compound; space group; system; theory; remark; result; experimental value
Co₄BeGeB₂; I4/mcm; -; DFT (r2SCAN); -; calculated energy gap 0.00 eV; -
(123̄2)-oriented BaCa₆O(PO₄)₄ surface; R3̄m; -; DFT (r2SCAN); perhaps lowered by a distortion; surface energy 0.95 J/m2; -
Sr3Ge2As4; P-1; -; DFT (r2SCAN); -; magnetization M 0.00 μB per atom; -
Rb2Ba22Si8O39; P4/m; -; DFT (r2SCAN); -; mean atomic volume 17.0 A^3/atom; -
ScGa₃O₆; Cm; point defect Hᵢ; the study of a defect (r2SCAN, against HSE06's band edges); -; defect formation energy E_f (EF at midgap, most favorable chemical potentials) 0.17 eV; -
Ni2TiRe2TeO14; P-31c; (0001) surface; r2SCAN+U+rVV10; -; "CBM depth below vacuum (semi-local functional) 6.46 eV; E_vac − E_VBM (semilocal DFT) 9.22 eV"; -
Mg₇Pt₂₃Au₄; Cmmm; -; DFT (r2SCAN); -; E_form -0.51 eV/atom; -
BN; P3m1; (11-20) surface; r2SCAN+rVV10; -; VBM depth below vacuum 6.84 eV; -
Ta2C; P63/mmc; -; DFT (r2SCAN); -; B0 257 GPa; -
Ca6ZnMnZr8O24; R3; -; DFT (r2SCAN); -; "density 4.63 g/cm³; formation energy with respect to competing phases 42 meV per atom; atomisation energy per atom 6.67 eV/atom"; -
(110)-oriented MgPdIn surface; F4̄3m; -; DFT (PBEsol); -; surface energy 0.94 J/m2; -
Zn₁₃CrO₁₄; P1; -; DFT (PBEsol); -; B0 139 GPa; -
K₂Zn₂ZrS₅; C2/m; start: r²SCAN; GW (G0W0@r2SCAN); -; calculated energy gap 2.12 eV; -
In₂SiO₅; P1̄; -; r2SCAN+rVV10; -; "density 5.78 g/cm³; formation energy with respect to competing phases 28 meV per atom; atomisation energy per atom 5.37 eV/atom"; -
Gd₆Al₉SiO₂₃N; C2; site: Gd1; PBEsol, at the ground state's structure; -; estimated EC − E_5d(Ce³⁺) 0.57 eV; -
Cr₃C₆Sb₂Te₂; P3̄m1; -; DFT (r2SCAN); -; "density 4.97 g/cm³; formation energy with respect to competing phases 31 meV per atom; atomisation energy per atom 5.19 eV/atom; DOS at the Fermi level 0.15 per eV per atom"; -
Sc₃Hf₂Hg₂B₈; P3̄m1; -; DFT (r2SCAN); -; calculated energy gap 0.00 eV; -
Li6Ca3MgP2N8; Pm; (110) surface; DFT (r2SCAN); may be polar; surface energy 1.09 J/m2; -
Li₂TaNbO₄; Amm2; -; r2SCAN+rVV10; -; calculated minimum direct energy gap 1.92 eV; -
Li₃Ca₂Rh₉As₇; P6̄; -; r2SCAN+rVV10; -; magnetization M 0.00 μB per atom; -
Ca3AlGe2; Pnma; (001) surface; DFT (r2SCAN); -; surface energy 0.71 J/m2; -
Hf₂GeN₄; Fd3̄m; -; DFT (PBEsol); -; "density 9.55 g/cm³; formation energy with respect to competing phases 115 meV per atom; DOS at the Fermi level 0.13 per eV per atom"; -
GeNb₂Mo₂S₈; P2₁/c; -; r2SCAN+rVV10; -; magnetization M 0.00 μB per atom; -
Cs₁₀Ag₅MnTa₄Te₂₀; C2/c; -; r2SCAN+rVV10; -; B0 16 GPa; -
LuHf2ZrN5; Cmc21; (132) surface; DFT (r2SCAN); -; surface energy 1.89 J/m2; -
BaGdB4C4; P4/mbm; -; DFT (r2SCAN); -; B0 150 GPa; -
Ni₃IrAs₄S₄; P1; -; OFR2; -; E_form -0.44 eV/atom; -
RbNbMo₂Se₆; P6̄2m; -; hybrid DFT (HSE06); -; calculated minimum direct energy gap 1.41 eV; -
CsPt4InSn4; P-6m2; -; r2SCAN+rVV10; -; "density 10.19 g/cm³; formation energy with respect to competing phases 103 meV per atom; atomisation energy per atom 4.66 eV/atom; DOS at the Fermi level 0.58 per eV per atom"; -
Ni₂PtGa; Cmcm; -; DFT (r2SCAN); -; calculated energy gap 0.00 eV; -
Nb₂SnC; R3̄m; -; DFT (r2SCAN); -; calculated energy gap 0.00 eV; Nb2SnC (P63/mmc): band gap 0 eV (a metal, no gap)
ZnNi9O4(OH)8F4; P2/m; -; r2SCAN+U; -; B0 99 GPa; -